Computed values

Within r2SCAN+rVV10, ferroelectric orthorhombic (Pca2_1) Hf$_{0.5}$Zr$_{0.5}$O$_{2}$(001) sandwiched between short-circuited Si-terminated CoSi$_{2}$(001) electrodes (8 cation planes thick, ordered alloy, fluorite-type CoSi2 strained to fit the film, abrupt single-domain model, polarization counted from cubic fluorite, with 1 O added for each outermost cation at its top interface, polarized away from the top interface, at the interface that the polarization points away from) (remark: not checked against measurements; the electrode is strained by up to 5.1%) is found to have a surface density of contacts between the film's O and the electrode's Si of 22.7 per nm², a shortest O(film)–Si(electrode) distance of 1.69 angstrom, a mean interfacial bond length between film O and electrode Si of 1.74 angstrom, a surface density of contacts between the film's Hf and the electrode's Si of 3.8 per nm², a shortest Hf(film)–Si(electrode) distance of 3.43 angstrom and a mean interfacial bond length between film Hf and electrode Si of 3.43 angstrom.